| compound | system | method | remark | result |
|---|---|---|---|---|
| O_i in a-InGaZnO₄ | at a site where it rests at charge 0 as a peroxide ion, with O bonded to Ga at 1.98 Å, Zn at 2.23 Å, In at 2.25 Å, and O bonded to Ga at 1.97 Å, Zn at 2.43 Å | HSE06 | a learned potential made the glass; not checked against measurements, and a related check on crystals missed; a single hole may be bound too weakly; one site in one model | effective correlation energy U -0.24 eV |
| a-SiO₂ (normal density, bond-switching model) | one N2 molecule, diffusion bottleneck of a single cell, in an Si7O7 ring, centered 2.32 Å from the closest atom of the guest-free glass, closest contact d(N–O) = 2.53 Å | r2SCAN+rVV10 | this method missed its lab check on average over such films; the glass is a bond-switching model | barrier to permeation (highest point of the easiest path through the glass, relative to the free gas) 0.99 eV; barrier to diffusion (highest point of the easiest path through the glass, relative to the lowest site) 1.28 eV; zero-point correction to the barrier to permeation 0.06 eV |
| Si vacancy near the interface of pseudomorphic Si₀.₅Ge₀.₅ on Si(001) | 3.4 Å into the Si from interface 1, at a site bonded to 4 Si, Fermi level at the VBM of Si0.5Ge0.5, against Si | HISS | one site in one model; the defect moves or rebonds away from this site; not checked against measurements | formation energy (charge -1) 5.16 eV |
| InP (indium(III) phosphide) | vacancy-assisted diffusion of substitutional Ga on In sites, path: the lowest for long-range travel, charge -3 | HSE06 | the same calculation in r2SCAN missed its lab check | migration volume (positive if pressure raises the barrier) -0.8 Å³; slope of the migration barrier with tensile biaxial strain in the (001) plane (minimum over orientations) -48 meV/%; slope of the migration barrier with tensile biaxial strain in the (001) plane (maximum over orientations) 105 meV/%; slope of the migration barrier with tensile strain under uniaxial stress along [110] (minimum over orientations) -24 meV/%; slope of the migration barrier with tensile strain under uniaxial stress along [110] (maximum over orientations) 61 meV/% |
| (111)-oriented silicon with H termination (1 H per surface Si) | reaction Si-H* + ZrCl4 → Si-ZrCl3* + HCl (ligand exchange on a hydrogen-ended surface), A_cell = 1.15 nm² | transition-state theory on rev-vdW-DF2//r2SCAN+rVV10 | not checked against measurements | log10 of the rate of crossing the barrier in s⁻¹ (from the gas at 1 Torr, per free site, 100 °C) -19.3; log10 of the rate of crossing the barrier in s⁻¹ (from the gas at 1 Torr, per free site, 200 °C) -14.9; log10 of the rate of crossing the barrier in s⁻¹ (from the gas at 1 Torr, per free site, 300 °C) -12.0; log10 of the rate of crossing the barrier in s⁻¹ (from the gas at 1 Torr, per free site, 400 °C) -9.9; log10 of the rate constant of crossing the barrier in s⁻¹ (from the adsorbed state, 100 °C) -12.8; log10 of the rate constant of crossing the barrier in s⁻¹ (from the adsorbed state, 200 °C) -7.4 |
| reaction CH₂* + O* → CH* + OH* on the Rh(211) surface | - | optB88-vdW//rev-vdW-DF2 | not checked against measurements | reaction energy (each species adsorbed separately) -0.53 eV |
| bare Ru(0001) surface | reaction Hf(MeCp)2Me(OMe) → C14H19HfO* + H* (by C-H scission; Hf(MeCp)2Me(OMe) = methoxo(methyl)bis(methylcyclopentadienyl)hafnium) at a full inhibitor layer of butanal (bound by butanal → C4H7O* + ½ H2; 3.8 per nm²), 1.57 nm² supercell, gas pressure 10 Pa | transition-state theory on r2SCAN+rVV10 | not checked against measurements; a product has no bond to the surface, and might desorb; assumes that the H is carried off; the inhibitors move aside, over an unknown barrier; with estimated vibrations | log10 of the net rate per site in s⁻¹, ignoring competing reactions (150 °C) -11.9; log10 of the net rate per site in s⁻¹, ignoring competing reactions (250 °C) -10.5; log10 of the net rate per site in s⁻¹, ignoring competing reactions (350 °C) -9.5 |
| a-Si₃N₄ slab terminated by NH₂ (4.3 nm⁻²) and NH (4.3 nm⁻²) | reaction NH2* + Hhfac → hfac* + NH3 (Hhfac = hexafluoroacetylacetone (enol)), 1.16 nm² supercell, gas pressure 10 Pa | transition-state theory on ωB97M-V//r2SCAN+rVV10 | r2SCAN+rVV10 missed its lab check on sticking probabilities; a lower path may exist; its edge-sharing tetrahedra may be unusually reactive; one patch of a glass that a learned potential made; the slab has a lower form | log10 of the net rate per site in s⁻¹, ignoring competing reactions (150 °C) -1.1; log10 of the net rate per site in s⁻¹, ignoring competing reactions (250 °C) -1.1; log10 of the net rate per site in s⁻¹, ignoring competing reactions (350 °C) -1.1; log10 of the net rate per site in s⁻¹, ignoring competing reactions (450 °C) -1.1 |